- TaCl5(ads) → TaCl4(ads) + Cl(ads) on Si-terminated TaSi2(10-12) at an Cl precoverage of 7.9 nm⁻², in-plane cell area 1.53 nm²: r2SCAN+rVV10//rev-vdW-DF2 (remark: the same calculation in rev-vdW-DF2 missed its lab check on clean surfaces' barriers; the layer has a lower arrangement that the search missed; the saddle has no imaginary mode on a rigid slab; the surface itself rearranges; counts from the reactant's rearranged layer; the top may be too high, as its layer is in a higher form than the reactant's; may include a further rebuilding of the surface; it binds differently on the clean surface) transition-state destabilisation relative to the clean surface, both energies referenced to the gas (positive = less stable) 3.07 eV